| formula | space group | case | method | remark | result |
|---|---|---|---|---|---|
| neutral He atom interacting with a neutral Sb atom in vacuum | - | lowest-energy state found, μ > 0 for Sb(δ+) polarity | scalar-relativistic r²SCAN | - | dipole moment at a separation of 0.35 Å -0.31 D; dipole moment at a separation of 0.4 Å -0.37 D; dipole moment at a separation of 0.45 Å -0.49 D; dipole moment at a separation of 0.5 Å -0.70 D; dipole moment at a separation of 0.6 Å -1.32 D; dipole moment at a separation of 0.7 Å -1.80 D |
| bare Co(0001) surface | - | ordered monolayer of the carboxylic acid C5H10O2 (R-COOH → RCOO* + ½ H2, R = butyl) | BEEF-vdW on rev-vdW-DF2 geometries | this kind of calculation missed its lab check | coverage Γ of lowest E per molecule (tested at 3.81, 4.76 and 5.44) 4.76 molecules/nm² |
| YCoSi2 | No. 63 | r²SCAN meta-GGA geometry, axes labelled b, a, c from longest to shortest | HSE06 + Boltzmann transport with a constant relaxation time | the same calculation in r2SCAN missed its lab check on Hall coefficients for a constant mean free path; so anisotropic that a polycrystal's value can lie far from the mean | low-field Hall coefficient R0 for H ∥ a at T = 295 K 1.72 ×10⁻¹⁰ m³/C; ordinary low-field Hall coefficient RH for B ∥ b at 295 K (negative for electrons) 0.725 ×10⁻¹⁰ m³/C; low-field ordinary Hall coefficient RH at 295 K for B ∥ c 1.07 ×10⁻¹⁰ m³/C; directionally averaged low-field Hall coefficient R0 at T = 295 K 1.17 ×10⁻¹⁰ m³/C |
| β-Ga2O3 | No. 12 | point defect Ag_Ga, Ga site with 6 O ligands, mean bond length 2.00 Å, net spin moment 1 μB when the charge is -1 and 0 μB when it is -2 | HISS + one-dimensional multiphonon theory with HSE06 coupling | depends on where the coupling is taken; such values missed their lab check badly, and real capture can be far faster | electron capture cross-section σn at 300 K via direct multiphonon emission, defect charge q = -1 before capture 6.6e-17 cm² |
| wurtzite BeO doped with 8.33% Zn on the cation sites | - | unstressed, disorder represented by a single Be44Zn4O48 quasirandom cell | r²SCAN+rVV10 | - | effective number of nearest neighbors of Be 4.0; mean bond length at Be sites 1.653 Å; effective number of nearest neighbors of Zn 4.0; mean bond length at Zn sites 1.893 Å; effective number of nearest neighbors of O 3.8; mean bond length at O sites 1.659 Å |
| the first intermediate in the aqueous cleavage of the Si-O bond of SiF2-O in the ring SiF2O(SiH2O)2 (a cluster model of strained SiO2) by water (helped by H3PO4) | - | 3 further explicit waters, etchant at 1 mol/L, associative path; at this point: adduct | ωB97M-V/SMD//B3LYP-D4 | - | Wiberg bond index of the Si–O bond to the leaving group 0.55; IAO-derived charge of the silicon center 1.98 e; intrinsic atomic orbital (IAO) charge of the departing oxygen -1.01 e |
| reaction SiF* → F* + Si* on Si-terminated MnP-type RhSi(011) (axes b < a < c) | - | - | RPBE//rev-vdW-DF2 | - | activation energy from the adsorbed reactant 0.84 eV |
| interstitial metal atom, Co, in organosilicate low-k dielectric (SiCOH) with [CH3]/[Si] = 2/3 | - | charge state +1, ground-state site in each structural model, averaged over models | r2SCAN | this method missed its lab check; the glass is a bond-switching model | nearest-neighbour distance from Co 2.02 Å |
| amorphous TiO2 with 4.1 OH per nm², carrying the product of O-H* + Ru(tmm)(CO)3 → O-Ru(CO)3(tmm·H)* | - | reaction Ru(CO)3(tmm·H)* + H2 → RuH(CO)3(tmm·H)* + H* (with that H on an atom that held the fragment, and then RuC7H8O3 leaves to the gas), 1.46 nm² cell, gas at 10 Pa | transition-state theory on HSE06-D3(BJ)//r²SCAN+rVV10 | not checked against measurements; a lower path may exist; an upper limit; one patch of a glass that a learned potential made | log10 of the site-normalized net reaction rate in s⁻¹ at 150 °C, with competing channels neglected -10.5; log10 of the site-normalized net reaction rate in s⁻¹ at 250 °C, with competing channels neglected -7.9; log10 of the site-normalized net reaction rate in s⁻¹ at 350 °C, with competing channels neglected -6.1; log10 of the site-normalized net reaction rate in s⁻¹ at 450 °C, with competing channels neglected -4.7 |
| silicon-rich hydrogenated amorphous silicon nitride (SiN:H) with 13% H (modelled as Si52N56H16) | - | reaction Si-N + H2O → Si-OH + H-N of one molecule with one Si-N bond, at one 1.73 Å bond picked as typical, with the attacked Si bonded to 1 H, 2 N and 1 Si, and the leaving N to 3 Si at angles of 108° and 127° to the bond | r²SCAN on r²SCAN+rVV10 geometries | barely checked against measurements; the glass is a bond-switching model; other bonds change too; probably about 0.2 eV too low, to judge by coupled cluster on molecules; includes the molecule's move from another atom, where it may react more easily; the attacked bond doesn't fully break | reaction barrier measured from the molecule's most stable state beside the bond 1.93 eV |
| MoSi2 | No. 139 | C11b phase, strained along the (110) normal, no lateral cell relaxation | PBEsol | - | true stress σ at a tensile strain of 1.2% 5.39 GPa; true stress σ at a tensile strain of 3% 12.6 GPa; true stress σ at a tensile strain of 6% 22.3 GPa; true stress σ at a tensile strain of 9% 29.6 GPa |
| m-ZrO2(001) surface hydroxylated with 7.5 bridge-bonded OH per nm² | - | reaction O-H* + SiMe3(NMe2) → O-SiMe3* + HNMe2 (first ligand exchange), slab model with a 1.07 nm² lateral cell | r²SCAN+rVV10 | - | Bader charge on the reacting O atom in the transition state -1.37 e; Bader charge on the reacting H atom in the transition state 0.51 e; Bader charge on the reacting Si atom in the transition state 2.99 e; Bader charge on the reacting N atom in the transition state -1.33 e |
| IrAl | No. 221 | unsupported nanowire of diameter 0.8 nm with its axis along [110], made, longitudinal transport at 300 K, one 16-atom Al8Ir8 unit per period | r2SCAN | not checked against measurements | ballistic conductance for a Fermi level shift of -0.2 eV 4.01 G₀; ballistic conductance for a Fermi level shift of -0.1 eV 4.01 G₀; ballistic conductance for a Fermi level shift of +0.1 eV 4.97 G₀; ballistic conductance for a Fermi level shift of +0.2 eV 5.04 G₀ |
| pre-reactive complex for HfCl4 + SiF(OH)(OSiH3)2 → Hf(OSiF(OSiH3)2)Cl3 + HCl (gas phase) | - | singlet; second reactant: a molecular model of a silanol beside a fluoride; surface modeled: silica | PW6B95-D3(BJ)//ωB97X-D3(BJ) | not checked against measurements | enthalpy relative to the separated reactants at 298 K -76.0 kJ/mol |
| rutile GeO2 | P42/mnm | interstitial H, in its lowest form at each charge | r2SCAN | not checked against measurements | algebraically smallest eigenvalue of Pij, the elastic dipole tensor, in the +1 charge state with EF at the valence-band edge (positive if the crystal expands) -1.6 eV; elastic dipole tensor, middle principal component, q = +1, EF at VBM, positive if the defect expands the lattice 4.1 eV; most positive principal value of the elastic dipole tensor for charge state +1, Fermi level pinned at the VBM (positive for an expansive defect) 11.2 eV |
| hexagonal La2O3 | - | point defect Al_La, charge 0, C3 but nearly C3v symmetry, atom: the defect's Al, with 4 O as neighbours | r2SCAN | - | on-site force constant along the stiffest axis (all other atoms fixed) 25.5 eV/Å²; on-site force constant along the intermediate principal axis (all other atoms fixed) 25.2 eV/Å²; on-site IFC (softest axis, other atoms fixed) 20.1 eV/Å² |